Calculated properties

We ran HSE06 hybrid DFT on CoNi$_{2}$Al$_{3}$ (P$\bar{3}$m1, No. 164) and found that its density of electronic states g(E) within roughly 0.2 eV on either side of the Fermi level is 0.493 states/eV per atom, its elastic modulus C$_{11}$ is 300.4 GPa, its elastic modulus C$_{12}$ is 145.3 GPa, its elastic modulus C$_{13}$ is 94.72 GPa, its elastic modulus C$_{33}$ is 350.9 GPa and its elastic modulus C$_{44}$ is 2.34 GPa.

We ran DFT (PBEsol) on Pb2CdBi2 (I4/mmm) and found that its density of electronic states g(E) within roughly 0.2 eV on either side of the Fermi level is 0.400 states/eV per atom.